First-principles data

| Compound | Space group | Case | Functional | Remark | Result |
|---|---|---|---|---|---|
| clean β-Si3N4(0001) surface | - | C atom (bonded to 3 H and N; C-N 1.50 Å) of intact adsorbed Sn(NMe2)4, coverage 0.67 per nm² | PBEsol ΔSCF on r2SCAN+rVV10 geometries | not checked against measurements; the surface is metastable, as it has a lower form | core-level C 1s binding-energy shift (relative to C bonded to 3 H and N in gaseous Sn(NMe2)4) -0.41 eV |
| amorphous mixed oxide of indium, gallium and zinc in the atomic proportions 1:4:1 | - | Ga atom (with a share of the trapped electrons; neighbours O at 1.96, 1.96 and 1.96 Å; nearest metal In at 2.67 Å; 1.53 Å from the defect) at an O vacancy with one H 2.0 Å away (charge -1; as H on metal; the missing O was bonded to 1 In and 2 Ga; the metals nearest to the vacant site are Ga at 1.5 Å, In at 1.6 Å, Ga at 2.3 Å, Ga at 3.3 Å and Zn at 3.6 Å) | LAK ΔSCF on r2SCAN geometries | not checked against measurements; a learned potential made the glass; metals trap two of the electrons, and in HSE06 such forms are almost never as stable as charge +1; without the cell's charged background, about 0.2 eV higher per unit of positive charge | core-level Ga 2p binding-energy shift (relative to its element's mean in the defect-free film) 0.18 eV |
| interstitial Mo in amorphous Y2O3 | - | charge +2, Fermi level at mid-gap, mean over cells' lowest sites | DD-PBE0 on r2SCAN geometries | not checked against measurements; a learned potential made the glass; an electronic state is unsure; the glass settled further in some cells | solution energy (against a free Mo atom) -4.34 eV |
| Si–O bond cleavage in Si(OSiH3)2(OH)-OSiH3 (SiO2 cluster model) by HF with HCl in aqueous solution | - | 3 further explicit waters, etchant at 1 mol/L, its parts already together, associative path | ωB97M-V/SMD//B3LYP-D4 | this method missed its lab check | electronic energy of the second transition state relative to the separated reactants (H transfer) -29.1 kJ/mol; electronic energy of the second intermediate relative to the separated reactants (adduct) -36.7 kJ/mol; electronic energy of the third transition state relative to the separated reactants (H transfer) -22.5 kJ/mol |
| the aqueous conversion of [Zr(C3H2O4)(OH)(H2O)4]⁺ (distorted pentagonal bipyramidal, singlet, ligand bound by 2 carboxyl O) to [Zr(C3H2O4)(OH)(H2O)5]⁺ (dodecahedral, singlet, ligand bound by 2 carboxyl O) | - | balanced by liquid water; ligand, in any protonation state: malonate | r2SCAN-D4/SMD//B3LYP-D4 with no outer waters | not checked against measurements | standard Gibbs energy change at 25 °C 14.0 kJ/mol |
| non-crystalline In-Zn oxide of metal composition In:Zn = 1:1 | - | O atom (neighbours Zn at 1.91 Å (which has 4 O), Zn at 2.00 Å (4 O), Zn at 2.01 Å (4 O), In at 2.13 Å (4 O); 2.89 Å from the defect) at an O vacancy (charge 0; the missing O was bonded to 1 In and 2 Zn; nearest metals Zn at 1.4 Å, Zn at 1.7 Å, In at 1.9 Å, Zn at 3.4 Å and Zn at 3.5 Å), 1 eV broadening, energy scale calibrated to ZnO's measured peak | r2SCAN with a full core hole | not checked against measurements; a learned potential made the glass | peak cross-section of the O K-edge absorption (1st of 2 peaks) 1.03 Mb; peak cross-section of the O K-edge absorption (2nd of 2 peaks) 1.01 Mb |
| V_O near the amorphous-Al2O3/SnO(001) interface | - | 1.1 Å into the amorphous Al2O3 from interface 1 | HISS | one site in one model; one charge is only metastable; the same calculation in HSE06 missed its lab check | transition level above valence band of SnO (+1/0) -0.60 eV |
| a Si dangling bond (backed by two N and one O) with added F near the interface of Si2N2O on Si(001) | - | 3.5 Å into the amorphous Si2N2O from interface 1 | DFT (r2SCAN) | one site in one model; shallow levels aren't counted; a lower structure may be missing | stable charge across the gap of Si 0.00 e |
| (100) surface of TiN, initially bare, with 1.4 hydrogen atoms added per square nanometer | - | recoil ejection of TiH from the surface, kick along the outward normal to the group TiH as a whole, which has 5 Ti-N bonds to the surface and whose Ti lies 1.75 Å below the highest atom, 0.71 nm² cell at 0 K | r2SCAN+rVV10 on r2SCAN geometries | not checked against measurements | frozen-atom removal energy (to take neutral TiH far away with every atom frozen) 8.85 eV |
| 4H-silicon carbide | - | (Mg_Si–As_Si) defect complex, 4H polytype, charge +1, spin 1, on the hexagonal site of Si and the quasi-cubic site of Si, about Cs symmetry | DD-PBE0 on HSE06 geometries | such values missed their lab check; not corrected for spin contamination | zero-field splitting D (spin-spin part only) 1563 MHz; size of the zero-field splitting E (spin-spin part only) 175 MHz |
| amorphous mixed oxide of indium, gallium and zinc in the atomic proportions 2:1:2 | - | Zn atom (bonded to 5 O; 3.19 Å from the defect) at interstitial H (charge -1; as a hydroxyl; nearest metals Zn at 2.5 Å, In at 2.8 Å, In at 3.0 Å, In at 3.1 Å and Zn at 3.2 Å) | LAK on r2SCAN geometries | such values missed their lab check; a learned potential made the glass; metals trap two of the electrons, and in HSE06 such forms are almost never as stable as charge +1 | quadrupole coupling C_Q of ⁶⁷Zn 22.4 MHz |
| Mo3Al | Pm-3n | point defect Mg_Mo | DFT (r2SCAN) | not checked against measurements | solution energy (against bulk Mg and bulk Mo) 1.85 eV |
| hexagonal gallium nitride | - | (Li_Ga–As_N) defect complex, in its lowest form at each charge | DD-r2SCAN | not checked against measurements | lowest principal value of the elastic dipole (positive if it expands the crystal) (charge 0) -3.5 eV; middle principal value of the elastic dipole (positive if it expands the crystal) (charge 0) 18.4 eV; highest principal value of the elastic dipole (positive if it expands the crystal) (charge 0) 22.3 eV |
| rhenium | P63/mmc | freestanding 1.78-nm-thick (0001)-oriented thin film, 8 atomic layers, 300 K, current along [11-20] | PBEsol on rescaled r2SCAN geometries | not checked against measurements | ballistic conductance per width (Fermi level shifted by -0.2 eV) 31.5 G₀/nm; ballistic conductance per width (Fermi level shifted by -0.1 eV) 27.7 G₀/nm; ballistic conductance per width (Fermi level shifted by +0.1 eV) 23.1 G₀/nm; ballistic conductance per width (Fermi level shifted by +0.2 eV) 23.8 G₀/nm |
| reaction MoCp2* → Mo(cyclo[CCHCHCHCH])(Cp)* + H* on Si-terminated Mo5Si3(110) | - | - | harmonic transition-state theory on RPBE//rev-vdW-DF2 | - | log10 of the forward rate constant in s⁻¹ (200 °C) 10.9; log10 of the forward rate constant in s⁻¹ (300 °C) 11.3; log10 of the forward rate constant in s⁻¹ (400 °C) 11.6; log10 of the backward rate constant in s⁻¹ (300 °C, per site at unit coverages) 3.8 |
| tantalum nitride | P-6m2 | vacancy-mediated scandium diffusion, on Ta's site, paired with a vacancy of Ta | optB86b-vdW on r2SCAN geometries | not checked against measurements | solute-vacancy binding energy (positive if they attract) 0.52 eV |
| NH-decorated S vacancy near the interface of amorphous SiO2 on a MoS2 monolayer | - | 1.5 Å into the monolayer MoS2 from interface 1 | r2SCAN+rVV10 | one site in one model; this method missed its lab check | N-H bond length (charge state 0) 1.018 Å; harmonic N-H stretch wavenumber (charge state 0) 3470 cm-1; anharmonic N-H stretch wavenumber (charge state 0) 3316 cm-1; harmonic N-D stretch wavenumber (charge state 0) 2535 cm-1; anharmonic N-D stretch wavenumber (charge state 0) 2453 cm-1 |
| the aqueous cleavage of the Si-N bond of Si(CH3)(NH2)2-NHSiH3 (a cluster model of SiCN) by H3PO4 with H3O⁺ | - | 3 further explicit waters, etchant at 1 mol/L, its parts already together, associative path | ωB97M-V/SMD//B3LYP-D4 | this method missed its lab check; probably overstates the barrier, as another protonated group would leave first; ωB97M-V's Si-N barriers are far below those from measured etch rates | Gibbs energy barrier at 25 °C (largest rise from the reactants or any minimum reached first) 45.2 kJ/mol; log10 of the Eyring rate per bond in s⁻¹ (25 °C, 1 mol/L of preassociated etchant) 4.9 |
| wurtzite aluminum nitride | - | point defect Mo_Al, net spin 0 μB at charge +3 and 1 μB at charge +2 | hybrid DFT (HSE06) | such energies were too low in their lab check | vertical emission energy if radiative (electron capture at charge +3) 3.81 eV; vertical photoionization energy (electron release from charge +2) 5.37 eV; vertical emission energy if radiative (hole capture at charge +2) 0.23 eV; vertical photoionization energy (hole release from charge +3) 1.78 eV |
| monoclinic zirconia | - | point defect Tc_Zr, charge -3, spin 1, about C1 symmetry, nucleus: Zr with 7 O at 2.13 to 2.30 Å and 1 Tc at 2.71 Å, 2.71 Å from the atom with the most spin | PBEsol on HSE06 geometries | hardly checked against measurements for such a metal; this charge is never the stable one; the ground state is unsure; the isotropic part is numerically unsure by about 3 MHz; the isotropic part lacks core polarization | isotropic ⁹¹Zr hyperfine coupling a -1.53 MHz |
| GaF3(01-12) at its fivefold site | - | reaction Ga* + 3 F* + DME(g) → Ga vacancy + GaF3(DME)(g) (DME = 1,2-dimethoxyethane) at a top Ga atom (originally bonded to 5 F), 2.01 nm² cell | ωB97M-V//r2SCAN+rVV10 | not checked against measurements | overall reaction energy per atom removed 3.02 eV |
| bilayer MoSSe with the S–S interface (Se–Mo–S/S–Mo–Se) and AbA BcB stacking | - | under a vertical pressure of 8 GPa, sites lettered from the bottom, anions in capitals | r2SCAN+rVV10 | not checked against measurements | interlayer spacing between the facing atomic planes 2.564 Å; electrostatic potential step (vacuum above minus below) -152.6 mV; interlayer shear mode of rigid layers 35.6 cm-1; interlayer breathing mode of rigid layers 65.0 cm-1; splitting of the top two valence bands at K 163 meV; mean electrostatic potential at the upper layer's atoms minus the lower's -148.9 mV |
| V_O near the a-La2O3/a-SiO2 interface | - | 1.2 Å into the amorphous SiO2 from interface 1, total charge 0, reaction: Si-Si + HF → Si-F + H-Si | r2SCAN+rVV10 + transition-state theory with a kT/h prefactor | one path at one site in one model; may include a change elsewhere in the stack; the products have a lower arrangement; not checked against measurements | log10 of the zero-point-corrected reverse rate per second (at 125 °C) -19.9; log10 of the zero-point-corrected reverse rate per second (at 400 °C) -6.3 |
| hydroxylated β-Ga2O3(010), with 5.8 terminal OH and 5.8 bridging OH per nm² | - | reaction O-H* + O-GaCl2* → (O)2GaCl* + HCl (later ligand exchange; following O-H* + GaCl3 → O-GaCl2* + HCl; the grafted Ga is bonded to one O and two OH of the surface), 1.37 nm² cell | r2SCAN+rVV10 | - | zero-point correction to the reaction energy (to the separated products) -0.15 eV |